{"formula": "α-cristobalite SiO₂(101) surface with 4.9 single silanol groups per nm²", "case": "C atom (in C6H18Cl2GeSbSi2; bonded to 3 H and Si; one of 6 alike) of the adsorbed product of the step O-GeCl3* + Sb(SiMe3)3 → O-GeCl2(Sb(SiMe3)2)* + SiMe3Cl (earlier: GeCl4 binds at O-H and loses Cl as HCl), coverage 0.61 × 10¹⁴ cm⁻²", "xc": "PBEsol ΔSCF on r2SCAN+rVV10 geometries", "remark": "its lab check passed, but had no case like this; the product may have lower forms; less sure, as electrons probably drifted into a level that the hole pulls down", "E_B(C 1s) (adsorbate-free surface E_vac = 0, calibrated to one experimental line) [eV]": 289.74}
{"formula": "bare monoclinic HfO2(-111)", "case": "C atom (in C4H12HfN2; bonded to 3 H and N; one of 4 alike) of the adsorbed product of the step Hf(NMe2)3* → Hf(NMe2)2* + NMe2* (earlier: Hf(NMe2)4 dissociates at its bond to NMe2), coverage 0.76 per nm²", "xc": "HSE06 ΔSCF on r2SCAN+rVV10 geometries", "remark": "its lab check passed, but had no case like this; the product may have lower forms", "E_B(C 1s) (adsorbate-free surface E_vac = 0, calibrated to one experimental line) [eV]": 290.31}
{"formula": "hydroxyl-covered anatase TiO₂(001) with a terminal OH density of 4.7 × 10¹⁴ cm⁻²", "case": "C atom (bonded to 3 H and N; one of 2 alike) of intact adsorbed HNMe2, coverage 0.78 × 10¹⁴ cm⁻²", "xc": "HSE06 ΔSCF on r2SCAN+rVV10 geometries", "remark": "the real surface's full reconstruction is left out; at best metastable, as a reacted form is lower", "E_B(C 1s) (adsorbate-free surface E_vac = 0, calibrated to one experimental line) [eV]": 291.29}